tetragonal FeCoNi (I4mm, #107) was studied in PET-OMat-S (machine-learned potential), where its lowest optical-branch frequency at the BZ center (negative for an imaginary mode) equals 201.0 cm^-1.

Within vdW-DF-C09, tetragonal PbTiO3 (P4mm, #99) ((001) biaxial strain, ε = +2.4%) is found to have a lowest optical-branch frequency at the BZ center (negative for an imaginary mode) of -154.6 cm^-1.

Within MACE-MPA-0+D3(BJ) (machine-learned potential), rhombohedral Sc3In2N5 (R-3m, #166) ((0001) biaxial strain, ε = -1.5%) is found to have a lowest optical-branch frequency at the BZ center (negative for an imaginary mode) of 82.56 cm^-1.

tetragonal RuPt (P4/mmm, #123) was studied in r²SCAN+rVV10, where its lowest optical-branch frequency at the BZ center (negative for an imaginary mode) equals 160.5 cm^-1.